- In$_3$GaTe$_2$Se$_2$ (space group Cm), ultrathin sheet, 1 layer: PBE+D3(BJ) cleavage energy 0.3 J/m^2
- lithium osmate (LiOsO$_3$) (space group R-3c), (11-20) facet, 5.1 Å film: PBE (remark: doubtful: it includes the strain energy of another functional's geometry) surface formation energy 1.2 J/m^2
- Hf$_2$CN (space group R-3m): PBEsol cell parameter a 3.219 angstrom, unit cell dimension c 15.77 angstrom
- stage-1 LiC$_6$(10-10) slab, 7.5 Å film: PBE density of states within about 0.2 eV of the Fermi energy 0.317 states/eV per atom
- benitoite (BaTiSi$_3$O$_9$), neutral barium self-interstitial ($\mathrm{Ba_{i}}$), 28-atom cell, from the pure elements: PBEsol (remark: doubtful: it includes the strain energy of another functional's geometry) defect formation enthalpy ΔH$_f$ 0.3 eV
- InSbTe$_3$, arsenic atom occupying a tellurium lattice site ($\mathrm{As_{Te}}$) (next to 3 In and 3 Sb) in a sheet, 1 in 12: PET-OMAD-S (machine-learned potential) energy of substitution 0.8 eV
- δ′-NbN (space group P63/mmc): PBE density of states within about 0.2 eV of the Fermi energy 0.205 states/eV per atom, mean magnitude of the group velocity on the Fermi surface 4.497 10⁵ m/s
- carbon (C), substitutional nitrogen dopant ($\mathrm{N_{C}}$) in a sheet, under +1.5% of biaxial strain in its plane, 12.5% N: LDA (remark: doubtful) total spin moment per cell 0.000 μB, largest single-site spin moment (m$_{max}$) 0.000 μB
- As1 Br1 Cd2 (space group P3m1, No. 156), substitutional antimony on the cadmium site (4-fold site), 1 in 18: PW91 (remark: doubtful: the moment doesn't fit the electron count, so bands are partly filled on this k-mesh) total spin moment per cell 2.002 μB, largest single-site spin moment (m$_{max}$) 0.498 μB
- WMoSi$_4$ (space group Cmmm): PBE cell parameter a 4.562 angstrom, lattice parameter b 7.878 angstrom, unit cell dimension c 4.562 angstrom, calculated density 7.943 g/cm^3, mean distance to the closest neighbouring atom 2.611 angstrom, minimum atomic pair distance r$_{min}$ 2.601 angstrom
- AlAs (space group Cmc21), under -1% of biaxial strain in the (10-10) plane: PBEsol calculated largest spacing between adjacent energy levels near the Fermi level 1.523 eV, calculated energy gap between occupied and unoccupied states 1.523 eV; vs observed: unstrained AlAs (zincblende, F-43m): band gap 2.15 eV (300 K, indirect)
- Mn3Pt (space group P63/mmc): LDA cell parameter a 5.113 angstrom, unit cell dimension c 3.963 angstrom, calculated density 13.32 g/cm^3, mean distance to the closest neighbouring atom 2.381 angstrom, minimum atomic pair distance r$_{min}$ 2.323 angstrom
- In$_6$AsSb$_5$ (space group P3m1), neutral indium vacancy ($\mathrm{V_{In}}$) (site 1 of 6), 36-atom cell: r2SCAN (remark: doubtful: the moment doesn't fit the electron count, so bands are partly filled on this k-mesh) calculated energy gap between occupied and unoccupied states 0.000 eV
- BaSrZr$_2$O$_6$ (space group I-42m): PBEsol electron effective mass 0.69 mₑ
- wurtzite ZnO (space group P63mc), As substituting for O, 1 in 18: PBEsol total spin moment per cell 1.014 μB, largest single-site spin moment (m$_{max}$) 0.255 μB
- CuGaBr4 (space group P2/m), sheet, 2 layers: LDA electron affinity (EA) 5.2 eV